Q: What does OFR2 give for AlNi2Ti (space group Fm-3m, cubic)?
A: The spin moment of Ni is 0.00 μB.